Computed values

Formula & Symmetry & Functional & Result \\
\hline
Mg₃CdO₄ (magnesium cadmium oxide) & Pmn2₁, orthorhombic & DFT (r2SCAN) & mean linear thermal expansion (200 K) 2.9 ppm/K; mean linear thermal expansion (300 K) 4.9 ppm/K; mean linear thermal expansion (400 K) 6.0 ppm/K; mean linear thermal expansion (500 K) 6.6 ppm/K; mean linear thermal expansion (700 K) 7.2 ppm/K; mean linear thermal expansion (1000 K) 7.5 ppm/K \\
TaFeSi (tantalum iron silicide) & Pnma, orthorhombic & DFT (r2SCAN) & mean linear thermal expansion (100 K) 3.7 ppm/K; mean linear thermal expansion (200 K) 6.1 ppm/K; mean linear thermal expansion (300 K) 6.9 ppm/K; mean linear thermal expansion (400 K) 7.3 ppm/K; mean linear thermal expansion (500 K) 7.5 ppm/K; mean linear thermal expansion (700 K) 7.6 ppm/K \\
Ti₂Si (titanium silicide) & I4/mcm, tetragonal & DFT (r2SCAN) & mean linear thermal expansion (1000 K) 9.0 ppm/K; mean linear thermal expansion (1300 K) 9.1 ppm/K \\